Calculated properties

Si-N cleavage reaction in silicon nitride wet etching by aqueous OH⁻ (model cluster Si(NH2)3-N(SiH3)2), 3 additional explicit H₂O, etchant at 1 mol L⁻¹, associative reaction path | DLPNO-CCSD(T)/CBS//B3LYP-D4 plus ωB97M-V/SMD solvation (remark: this method missed its lab check; ωB97M-V's Si-N barriers are far below those from measured etch rates) | largest free energy barrier at 25 °C measured from the reactants or any preceding minimum: 66.4 kJ mol⁻¹ | log10 of the Eyring rate constant per bond (s⁻¹) at 25 °C and 1 M etchant: 1.2
breaking of the Sn-O bond in a cluster model of SnO2, Sn(OH)3-OSn(OH)3, on reaction with F⁻ in the aqueous phase, 3 added explicit waters, c(etchant) = 1 mol/L, via initial addition of the new group to the metal | r2SCAN-D4/SMD//B3LYP-D4 (remark: this method missed its lab check; another path, with a much lower barrier, may be taken instead; the metal has fewer neighbors than in many solids, so may react far more easily than its film; the metal may hold too few waters; ωB97M-V's barriers on metals are below measured ones; forms with a further bridge, which can be much lower, were left out) | largest free energy barrier at 25 °C measured from the reactants or any preceding minimum: 40.1 kJ mol⁻¹ | log10 of the Eyring rate constant per bond (s⁻¹) at 25 °C and 1 M etchant: 5.8